Computed values

Ru substitutional at the Mo site of freestanding single-layer 2H-MoS2 by HSE (remark: a hybrid suits the metal reservoir poorly; a lower bound, as the guest's own compounds aren't counted; not checked against measurements) -> formation energy when neutral (Mo-rich, with Ru from hcp Ru) 2.83 eV, formation energy when neutral (S-rich, with Ru from hcp Ru) -0.09 eV